Computed values

Formula; Symmetry; Case; Functional; Result
Ca2Ti3O8; C2/m; (100) face, top layer Ca, then 4 O; r2SCAN; Δz of surface Ca (positive away from the slab center) -0.40 Å
TiMnIrGe; F-43m; (100) face, top layer half a layer of MnIr, then TiGe; r2SCAN; "Δz of surface Mn (positive away from the slab center) -0.27 Å; Δz of surface Ir (positive away from the slab center) -0.26 Å"
Bi3PS3; P21/m; (001) face, top layer S, then Bi2P; r2SCAN+rVV10; Δz of surface S (positive away from the slab center) 0.01 Å
ordered SrZr0.5Ti0.5O3; I4/m; (100) face, top layer O, then O and Sr2ZrTiO2; r2SCAN; Δz of surface O (positive away from the slab center) -0.20 Å
Sc4C3; I-43d; (100) surface, ending in half a plane of C over 2 Sc; r2SCAN; Δz of surface C (positive away from the slab center) -1.48 Å
HfTi4Bi4; I4/m; (100) face, top layer Bi, then Ti; r2SCAN; Δz of surface Bi (positive away from the slab center) 0.01 Å
Ti; Fmmm; (001) face, top layer Ti, then Ti; r2SCAN; Δz of surface Ti (positive away from the slab center) -0.17 Å
stibnite Sb2S3; Pnma; (201) surface, ending in S over 2 Sb; r2SCAN+rVV10; Δz of surface S (positive away from the slab center) -0.12 Å
BaAu2InSn; P4/nmm; (112) surface, ending in AuIn over Ba2Au2Sn2; r2SCAN; "Δz of surface Au (positive away from the slab center) -0.62 Å; Δz of surface In (positive away from the slab center) -0.02 Å"
Fe11O12; P-1; (010) surface, ending in O over Fe4O3; r2SCAN+U; Δz of surface O (positive away from the slab center) 0.08 Å
Sc3Bi2Te; C2/m; (010) face, top layer Sc2BiTe, then Sc2Bi2; r2SCAN+rVV10; "Δz of surface Bi (positive away from the slab center) 0.29 Å; Δz of surface Sc (positive away from the slab center) -0.29 Å; Δz of surface Te (positive away from the slab center) 0.11 Å"
RhSbS; P213; (110) face, top layer S, then Rh; r2SCAN; Δz of surface S (positive away from the slab center) -0.23 Å